Calculated properties

Crystal & Space group & System & Functional & Remark & Result \\
\hline
Ce₂PdPt₅Al₄ & Cmmm & - & DFT-PBEsol & - & formation energy per atom -0.97 eV per atom \\
Pd3AuIn5Sn3 & Cm & on the lattice of Cu3AuIn5Sn3 & DFT-r2SCAN & - & mean nearest-neighbour distance 2.761 angstrom; avg. NN distance at the Pd site (8 neighbors) 2.762 angstrom \\
Ba₃FeTa₂O₉ & P3̄m1 & +1.5% (0001) biaxial strain & DFT-r2SCAN & - & average volume per atom 13.9 Å³ per atom \\
KBaP & F4̄3m & -1.2% (110) biaxial strain & rSCAN & doubtful & directional harmonic mean hole mass ⟨1/mh*⟩⁻¹ 1.283 m₀ \\